{"formula": "BaSn3O4", "sg": "#190", "xc": "DFT (PBEsol)", "calculated band-gap energy [eV]": 1.74}
{"formula": "Zr3NbN4", "sg": "#25", "xc": "HSE06 hybrid DFT", "calculated band-gap energy [eV]": 0.00}
{"formula": "ordered ZnS0.25Se0.75", "sg": "#156", "case": "(0001) plane strained biaxially by -1%", "xc": "RS-DDH", "calculated band-gap energy [eV]": 2.66}
{"formula": "strontium hexafluorogermanate", "sg": "#225", "xc": "HSE06 hybrid DFT", "remark": "doubtful: two programs disagree under PBEsol", "calculated band-gap energy [eV]": 8.66}
{"formula": "BaSr3Cu4Sb4", "sg": "#12", "xc": "HSE06 hybrid DFT", "remark": "doubtful", "calculated band-gap energy [eV]": 0.44}
{"formula": "In4Al2P3Sb3", "sg": "#156", "xc": "HISS", "calculated band-gap energy [eV]": 0.56}
{"formula": "La2PtAuZn4", "sg": "Amm2", "xc": "HSE12", "calculated band-gap energy [eV]": 0.00}
{"formula": "Na2LiRhCl6", "sg": "R3", "xc": "HSE06 hybrid DFT", "calculated band-gap energy [eV]": 3.72}
{"formula": "TiNbP2", "sg": "#160", "xc": "r2SCAN meta-GGA", "calculated band-gap energy [eV]": 0.00}
{"formula": "SrSc2S4", "sg": "#97", "case": "fixed SrAl2S4 cell", "xc": "RS-DDH", "calculated band-gap energy [eV]": 2.79}
{"formula": "GaAl5As6", "sg": "#21", "case": "fixed GaAl5P6 cell", "xc": "r2SCAN meta-GGA", "calculated band-gap energy [eV]": 1.63}
{"formula": "aluminium niobate", "sg": "#216", "case": "fixed AlVO4 cell", "xc": "r2SCAN-L", "calculated band-gap energy [eV]": 5.31}
{"formula": "Al6N2PAs3", "sg": "#156", "xc": "HSE06 hybrid DFT", "calculated band-gap energy [eV]": 0.00}
{"formula": "W2GaC", "sg": "P63/mmc", "xc": "HSE06 hybrid DFT", "calculated band-gap energy [eV]": 0.00}
{"formula": "FePt2Ni", "sg": "#65", "xc": "HSE06 hybrid DFT", "calculated band-gap energy [eV]": 0.00}
{"formula": "dicalcium germanide", "sg": "#225", "case": "(001) biaxial strain, ε∥ = +1.5%, ε⊥ = 0", "xc": "MN15-L", "calculated band-gap energy [eV]": 0.61}